First-principles data

formula  symmetry  case  functional  remark  result
amorphous In-Zn oxide (In:Zn = 1:3)  -  O atom (bonded to 1 In and 3 Zn; 2.15 Å from the defect) at an O vacancy holding two H (charge +2; as one H on metal and a hydroxyl; the missing O was bonded to 3 In and 1 Zn; nearest metals Zn at 2.1 Å, In at 2.1 Å, In at 2.2 Å, In at 2.7 Å and Zn at 2.8 Å)  r2SCAN  such values missed their lab check; a learned potential made the glass  quadrupole coupling C_Q of ¹⁷O 4.66 MHz; field-gradient asymmetry η 0.34
ZrO$_2$ in the polar orthorhombic Pca2_1 structure doped with Sn at 6.25% of cation sites and containing uncompensated O vacancies at 3.12% of O sites  -  stress-free, one quasi-random Zr30Sn2O62 cell  LDA  not checked against measurements  Hill bulk modulus 195 GPa; Hill shear modulus 98 GPa
nitrogen–scandium neutral-atom pair in isolation  -  lowest electronic state found, relative to the separate atoms  scalar-relativistic Hartree-Fock  not checked against measurements  interaction energy (0.35 Å apart) 948.9 eV; interaction energy (0.4 Å apart) 689.9 eV; interaction energy (0.45 Å apart) 517.1 eV; interaction energy (0.6 Å apart) 219.8 eV; interaction energy (0.7 Å apart) 122.6 eV; interaction energy (0.8 Å apart) 68.43 eV
normal In-O bond near the interface of a-Al$_2$O$_3$ on a-In$_3$GaZn$_2$O$_8$  -  1.7 Å into the amorphous In3GaZn2O8 from interface 1, total charge 0, reaction: among the atoms of In-O + HF, a step that breaks In-O, Zn-O, O-Al and O-H and forms Ga-F, In-O, In-O and O-H  HSE06  one path at one site in one model; not checked against measurements  energy of the initial state relative to the neutral site alone and HF in the gas 0.34 eV; energy of the final state relative to the neutral site alone and HF in the gas -0.53 eV
β-ZrF4(100) with one added ZrF4 unit  -  reaction Zr* + 4 F* + Al(CH3)3(g) → ZrF3(CH3)(g) + AlF(CH3)2(g) at the added Zr atom (originally bonded to 6 F), 1.54 nm² cell  HSE06-D3(BJ)//r²SCAN+rVV10  r2SCAN+rVV10 missed its lab check on which materials etch  overall reaction energy per atom removed 1.85 eV
gas-phase DEA reaction RuHF₂ + e⁻ → RuF₂⁻ + H  -  -  ωB97M-V//ωB97X-D3(BJ)  not checked against measurements  thermochemical threshold energy at 0 K 0.29 eV
NiSi2  Fm-3m  Si on Ni's site  r2SCAN  not checked against measurements  relaxation volume 9.7 Å³; slope of the formation energy with tensile biaxial strain in the (001) plane -60 meV/%; slope of the formation energy with tensile strain under uniaxial stress along [100] -18 meV/%
alpha-quartz SiO2  P3221  Al on Si's site next to N on O's site, charge +1, spin 1/2, about C1 symmetry, nucleus: Si with 4 O at 1.59 to 1.65 Å, 4.19 Å from the atom with the most spin  DD-PBE0 on HSE06 geometries  the isotropic part lacks core polarization  isotropic ²⁹Si hyperfine coupling a -4.03 MHz; axial ²⁹Si hyperfine coupling b (A∥ = a + 2b) -0.56 MHz
SiFBr⁺ + F + 2e⁻ channel in electron ionization of gaseous SiF$_2$Br  -  -  ωB97M-V//ωB97X-D3(BJ)  not checked against measurements  thermochemical threshold energy at 0 K 14.30 eV
clean (110)-oriented NiAl surface  -  N atom (bonded to 2 C and Hf, and to Al of the surface; one of 2 alike) of intact adsorbed Hf(NMe2)4, coverage 1.08 per nm²  r²SCAN+rVV10  -  shortest bond length N-C 1.47 Å; longest bond length N-C 1.48 Å; bond length N-Hf 2.34 Å; bond length N-Al (to the surface) 1.99 Å; height above the adsorbate-free surface's top heavy atom 2.4 Å
Ir  Fm-3m  C-O pair (interstitial C and O off-centre on a vacant Ir site), 108-site supercell, 2.68 Å apart, sharing no host neighbours, C beside 5 Ir, O beside 3 Ir  r2SCAN  -  displacement of O off the lattice site 1.15 Å
hydroxylated α-Al2O3(0001), with 15.3 bridging OH per nm²  -  band of the O-H stretch of hydrogen-bonded OH bonded to two Al and Hf (one mode per cell) at the reacting site after the step O-H* + Hf(OMe)4 → O-Hf(OMe)3* + MeOH, 1.4 nm² cell  rev-vdW-DF2  the product may have lower forms  mean length of the stretching bonds 0.984 Å
amorphous InGaZnO$_4$  -  O atom (bonded to 2 In and 2 Zn; 3.37 Å from the defect) at an O vacancy (charge +2; the missing O was bonded to 2 In and 1 Zn; nearest metals Zn at 2.0 Å, In at 2.1 Å, In at 2.3 Å, Zn at 2.7 Å and Zn at 3.1 Å)  HSE06 on r²SCAN geometries  such values missed their lab check; a learned potential made the glass  quadrupole coupling C_Q of ¹⁷O 3.43 MHz
HF-mediated B–N bond scission in the SiBN model cluster B(OH)$_2$-NHSiH$_3$ in water  -  3 further explicit waters, etchant at 1 mol/L, associative path  ωB97M-V/SMD//B3LYP-D4  this method missed its lab check  electronic energy of the product complex relative to the separated reactants -61.3 kJ/mol
hydroxylated (010) face of β-phase Ga$_2$O$_3$ with singly coordinated OH at 5.8 nm⁻² and bridging OH at 5.8 nm⁻²  -  band of the torsion of OH bonded to Ga (mixed with the skeletal bend at Ga bonded to four O; the lower in wavenumber of 2 such; 3 modes per cell), 1.4 nm² cell  rev-vdW-DF2  not checked against measurements; less sure, as it couples to atoms that were held  infrared intensity (per cell, field normal to the surface) 1.7 km/mol
amorphous In-Ga-Zn-O (In:Ga:Zn = 1:2:1)  -  O atom (bonded to 3 Ga; 3.54 Å from the defect) at an O vacancy holding one H (charge -1; as H on metal; the missing O was bonded to 2 In and 1 Ga; nearest metals Ga at 1.6 Å, In at 1.9 Å, In at 2.3 Å, In at 3.2 Å and Zn at 3.3 Å)  HSE06 on r²SCAN geometries  such values missed their lab check; a learned potential made the glass; metals trap two of the electrons, and in HSE06 such forms are almost never as stable as charge +1  quadrupole coupling C_Q of ¹⁷O 5.80 MHz
AlN  -  vanadium-on-Al substitution, neutral, 2 unpaired electrons  HSE06  -  on-site force constant of V (softest direction) 16.0 eV/Å²; on-site force constant of V (intermediate direction) 22.6 eV/Å²; on-site force constant of V (stiffest direction) 22.6 eV/Å²
gaseous Mo(CO)5(PH3)⁺  -  doublet, cation of: pentacarbonyl(phosphine)molybdenum  ωB97X-D3(BJ)  -  highest Hirshfeld spin population on one carbonyl ligand 0.09; Hirshfeld spin population on the phosphine ligand 0.05
Al(CH$_3$CH(CH$_2$)CH$_3$)3 on Al-terminated RuAl(100)  -  -  optB88-vdW//rev-vdW-DF2  the same calculation in rev-vdW-DF2 missed its lab check  adsorption energy (negative if bound) -1.65 eV; formation energy (against Al(s), CH4(g) and H2(g)) 5.93 eV
OSG network (SiCOH) of composition Si$_{30}$C$_{10}$O$_{55}$H$_{30}$ with a third as many CH3 groups as silicon atoms  -  reaction Si-O + HF → Si-F + H-O of one molecule with one Si-O bond, at one 1.63 Å bond picked for a low product, with the attacked Si bonded to 3 O and 1 C, and the leaving O to 2 Si at an angle of 151° to the bond  r²SCAN on r²SCAN+rVV10 geometries  barely checked against measurements; the glass is a bond-switching model; probably about 0.2 eV too low, to judge by coupled cluster on molecules  transition-state energy (relative to the free gas and the empty glass) 0.81 eV; activation barrier (from the molecule's lowest state beside the bond) 0.81 eV
V_O defect in the interface region of a-HfO$_2$ on a-In$_2$O$_3$  -  2.6 Å into the amorphous In2O3 from interface 2, total charge +1, reaction: H in the O vacancy → the vacancy + H on a nearby anion  HISS  one path at one site in one model; may include a change elsewhere in the stack; not checked against measurements  forward barrier 1.69 eV
Os  P63/mmc  Cu on Os's site  optB86b-vdW on r²SCAN geometries  not checked against measurements  solution energy (against bulk Cu) 1.37 eV
the reaction W(Cp)* + O* → W(cyclo[CCHCHCHCH])* + OH* on W(110)  -  -  rev-vdW-DF2  this method puts whole depositions too far uphill  reaction energy (each species adsorbed separately) 0.89 eV
tetragonal (P42/nmc) HfO2 with Mo on 6.25% of the cation sites and compensating vacancies on 3.12% of the cation sites  -  stress-free, one quasi-random Hf29Mo2O64 cell  r²SCAN+rVV10  not checked against measurements; the tetragonal cell is distorted, and is tetragonal only on average  Hill bulk modulus 192 GPa; Hill shear modulus 56 GPa